Computed values

* transition state of the gas-phase ligand metathesis of BBr₃ with SiH₂Cl₂ yielding BHBr₂ and SiHBrCl₂, S = 0 pathway: ωB97X-D3(BJ) Si-Br distance (forming bond) 2.56 Å, Si-Br Mayer bond order (forming bond) 0.56
* P21/c HfO₂ with 6.25% of the cations replaced by Ca and 12.5% by Nb, cell and ions relaxed to zero stress, single Hf₂₆Nb₄Ca₂O₆₄ SQS cell: LDA (remark: not checked against measurements) calculated band gap (counting any defect levels) 3.05 eV
* a-In–Ga–Zn–O with cation ratio In:Ga:Zn = 2:3:1, O atom (bonded to 2 Ga and 1 Zn at 1.84 to 1.90 Å), pristine, quenched model 5: r²SCAN with semicore states (remark: such values missed their lab check; a learned potential made the glass) quadrupole coupling C_Q of ¹⁷O 5.52 MHz
* initially clean Cu(111) with 9.1 H atoms added per nm², recoil ejection of H from the surface, hydrogen at the very top of the slab, attached through 3 H–Cu bonds, recoiling perpendicularly outward, 0 K, 0.66 nm² cell: r²SCAN (remark: this method missed its lab check on differences between elements' cohesive energies) frozen-atom removal energy (to take neutral H far away with every atom frozen) 2.64 eV
* subsurface P_i beneath Co/Si-terminated CoSi₂(110), areal phosphorus concentration 1.2 nm⁻², lowest-energy configuration with the atom 2.15–4.3 Å below the surface: BEEF-vdW on rescaled rev-vdW-DF2 geometries (remark: the same calculation in rev-vdW-DF2 missed its lab check on pure metals) absorption energy (P taken from gaseous PH3 minus 3/2 H2, negative if exothermic) 2.18 eV, energy relative to P on the surface 3.15 eV
* gas-phase protolysis Ti(N(CH3)2)3Cp + HCOOH → Ti(N(CH3)2)2(HCOO)Cp + HN(CH3)2: ωB97M-V//ωB97X-D3(BJ) (remark: this method missed its lab check on transition metals' reaction enthalpies) reaction enthalpy at 298 K -78.1 kJ/mol, Gibbs energy of reaction at 100 °C and 1 bar -72.8 kJ/mol, Gibbs energy of reaction at 200 °C and 1 bar -71.8 kJ/mol, Gibbs energy of reaction at 300 °C and 1 bar -70.9 kJ/mol, Gibbs energy of reaction at 400 °C and 1 bar -70.0 kJ/mol
* rhodium aluminide (space group Pm3̄m, No. 221), La in solid solution, chemical potentials bounded by the elemental phases or spontaneous vacancy formation, competing compounds not considered: RPBE on r²SCAN geometries (remark: the same calculation in r2SCAN missed its lab check; may not be converged with the cell's size; this route is in doubt) equilibrium activation energy of diffusion by Rh vacancies, from its most stable site (Rh-rich) 8.23 eV, equilibrium activation energy of diffusion by Rh vacancies, from its most stable site (Al-rich) 3.47 eV
* unsupported (010) nanosheet comprising 6 cationic layers of orthorhombic Pca21-Hf₀.₅Zr₀.₅O₂, polar axis c, Hf and Zr in alternate planes, 2×1 cell, bare, doped with 2 Gd for Hf and 1 O vacancy per 53 Å² cell, dopants in the outermost cation layer: one-shot HSE06 on r²SCAN+rVV10 orbitals and geometries (remark: the same calculation in r2SCAN+rVV10 missed its lab check; the doped film is only metastable with the dopants in the middle; includes a rearrangement of a face with the dopants in the middle) segregation energy from the film's middle (negative if favorable) 0.112 eV per Gd